gaseous GeMe2Cl2, name: dichlorodimethylgermane
functional: PBE0-D3(BJ)//ωB97X-D3(BJ)
remark: not checked against measurements
ionization energy without geometry relaxation: 10.32 eV
adiabatic ionisation potential (AIP): 9.93 eV
electron affinity E(optimized neutral) − E(optimized anion): 0.65 eV
E(neutral) − E(anion) at the anion's equilibrium geometry: 2.64 eV

gaseous ClO2F, name: fluorodioxochlorine
functional: r2SCAN-D4//ωB97X-D3(BJ)
remark: not checked against measurements
ionization energy without geometry relaxation: 12.64 eV
adiabatic ionisation potential (AIP) for forming the cation as weakly bound fragments: 12.64 eV
E(neutral) − E(anion) with both at the neutral equilibrium geometry: 0.12 eV
AEA to a markedly elongated anion structure: 2.37 eV
VDE (anion optimizes to a highly stretched structure): 3.60 eV

gaseous MoO(Me-amd)2, name: bis(N,N'-dimethylacetamidinato)oxomolybdenum
functional: ωB97M-V//ωB97X-D3(BJ)
remark: not checked against measurements
ionization energy without geometry relaxation: 5.94 eV
adiabatic ionisation potential (AIP): 5.76 eV

gaseous SnCl2(OH), name: dichloro(hydroxo)tin
functional: CCSD(T)//ωB97X-D3(BJ)
remark: not checked against measurements
ionization energy without geometry relaxation: 9.40 eV
adiabatic ionisation potential (AIP): 8.45 eV
E(neutral) − E(anion) with both at the neutral equilibrium geometry: 3.04 eV
electron affinity E(optimized neutral) − E(optimized anion): 3.86 eV
E(neutral) − E(anion) at the anion's equilibrium geometry: 4.51 eV

gaseous Fe(CO)(NO), name: carbonyl(nitrosyl)iron
functional: B2GP-PLYP-D3(BJ)//ωB97X-D3(BJ)
remark: not checked against measurements; an electronic state is unsure
ionization energy without geometry relaxation: 7.47 eV

gaseous Ru(acac)2, name: bis(acetylacetonato)ruthenium
functional: B2GP-PLYP-D3(BJ)//ωB97X-D3(BJ)
remark: not checked against measurements
ionization energy without geometry relaxation: 6.71 eV
adiabatic ionisation potential (AIP): 6.43 eV
electron affinity E(optimized neutral) − E(optimized anion): 1.32 eV
E(neutral) − E(anion) at the anion's equilibrium geometry: 1.33 eV

gaseous GeH3(NEt2), name: (diethylamino)germane
functional: PBE0-D3(BJ)//ωB97X-D3(BJ)
remark: not checked against measurements
ionization energy without geometry relaxation: 7.87 eV
adiabatic ionisation potential (AIP): 7.35 eV

gaseous P(NH2), name: amidophosphorus
functional: PBE0-D3(BJ)//ωB97X-D3(BJ)
remark: not checked against measurements; a ground state's spin is unsure
ionization energy without geometry relaxation: 7.83 eV
adiabatic ionisation potential (AIP): 7.57 eV
E(neutral) − E(anion) with both at the neutral equilibrium geometry: 0.47 eV
electron affinity E(optimized neutral) − E(optimized anion): 0.51 eV

gaseous PtMe, name: methylplatinum
functional: r2SCAN-D4//ωB97X-D3(BJ)
remark: not checked against measurements
ionization energy without geometry relaxation: 8.93 eV

gaseous TiCp(NH2)2, name: diamido(cyclopentadienyl)titanium
functional: B2GP-PLYP-D3(BJ)//ωB97X-D3(BJ)
remark: not checked against measurements
ionization energy without geometry relaxation: 6.07 eV
adiabatic ionisation potential (AIP): 6.04 eV
electron affinity E(optimized neutral) − E(optimized anion): -0.11 eV
E(neutral) − E(anion) at the anion's equilibrium geometry: 0.20 eV

gaseous GeCl3(OEt), name: trichloro(ethoxy)germane
functional: B2GP-PLYP-D3(BJ)//ωB97X-D3(BJ)
remark: not checked against measurements
ionization energy without geometry relaxation: 11.06 eV
E(neutral) − E(anion) with both at the neutral equilibrium geometry: 0.10 eV
electron affinity E(optimized neutral) − E(optimized anion): 1.53 eV
E(neutral) − E(anion) at the anion's equilibrium geometry: 3.25 eV

gaseous Re(NMe2), name: (dimethylamido)rhenium
functional: B2GP-PLYP-D3(BJ)//ωB97X-D3(BJ)
remark: not checked against measurements
ionization energy without geometry relaxation: 6.79 eV
E(neutral) − E(anion) with both at the neutral equilibrium geometry: 0.37 eV
electron affinity E(optimized neutral) − E(optimized anion): 0.57 eV

gaseous AlMe2(SiH3), name: dimethyl(silyl)aluminium
functional: PBE0-D3(BJ)//ωB97X-D3(BJ)
remark: not checked against measurements
ionization energy without geometry relaxation: 8.99 eV
adiabatic ionisation potential (AIP): 8.19 eV
electron affinity E(optimized neutral) − E(optimized anion): 0.53 eV
E(neutral) − E(anion) at the anion's equilibrium geometry: 1.22 eV

gaseous Se(OEt)2, name: diethoxoselenium
functional: ωB97M-V//ωB97X-D3(BJ)
remark: not checked against measurements
ionization energy without geometry relaxation: 8.48 eV
adiabatic ionisation potential (AIP): 8.02 eV
electron affinity E(optimized neutral) − E(optimized anion): 0.78 eV

gaseous Zn(NMe2), name: (dimethylamido)zinc
functional: CCSD(T)//ωB97X-D3(BJ)
remark: not checked against measurements
ionization energy without geometry relaxation: 7.59 eV
adiabatic ionisation potential (AIP): 7.38 eV
E(neutral) − E(anion) with both at the neutral equilibrium geometry: 1.25 eV
electron affinity E(optimized neutral) − E(optimized anion): 1.42 eV
E(neutral) − E(anion) at the anion's equilibrium geometry: 1.65 eV

gaseous Bi(NH2), name: amidobismuth
functional: CCSD(T)//ωB97X-D3(BJ)
remark: not checked against measurements
ionization energy without geometry relaxation: 7.40 eV
adiabatic ionisation potential (AIP): 7.31 eV
E(neutral) − E(anion) with both at the neutral equilibrium geometry: 0.84 eV
electron affinity E(optimized neutral) − E(optimized anion): 0.97 eV
E(neutral) − E(anion) at the anion's equilibrium geometry: 0.96 eV